{"formula": "TiBaO3", "sg": "No. 20", "case": "P(O) (site 3 of 5), 1 in 18", "xc": "r²SCAN", "lattice constant a [Å]": 5.875, "lattice constant b [Å]": 9.959, "lattice constant c [Å]": 14.41, "mean distance from the doped site to its 2 nearest neighbours [Å]": 2.482, "change in volume per atom [%]": 5.468}